{"formula": "Sm₅Ru₂", "sg": "C2/c", "xc": "DFT (r2SCAN)", "bulk modulus [GPa]": 58}
{"formula": "C₃₂H₃₂Br₂N₄Pd", "sg": "P1̄", "xc": "r2SCAN+rVV10", "conduction-band effective mass [m_e]": 23.00}
{"formula": "NaBeGaCl4", "sg": "P21/m", "xc": "DFT (r2SCAN)", "minimum beryllium–chlorine bond distance d_min [Å]": 2.00, "minimum sodium–chlorine bond distance d_min [Å]": 2.76, "minimum gallium–chlorine bond distance d_min [Å]": 2.88}
{"formula": "C₉H₁₅N₃O₆S", "sg": "P1̄", "xc": "r2SCAN+rVV10", "E(VB) − E(VB−1) [eV]": 0.06}
{"formula": "V₅Fe₄P₄", "sg": "I4/m", "xc": "DFT (r2SCAN)", "minimum iron–phosphorus bond distance d_min [Å]": 2.26, "minimum vanadium–phosphorus bond distance d_min [Å]": 2.39}
{"formula": "KCaVBr₆", "sg": "C2/c", "xc": "r2SCAN+U+rVV10", "me* (2° from [100]) [m_e]": 5.8, "electron effective mass along b [m_e]": 12}
{"formula": "Sr₃CoMn₂O₉", "sg": "C2/m", "xc": "hybrid DFT (HSE06)", "calculated energy band gap [eV]": 0.00}
{"formula": "Ti4C2AsTe", "sg": "P-6m2", "xc": "DFT (r2SCAN)", "formation energy [eV/atom]": -0.91}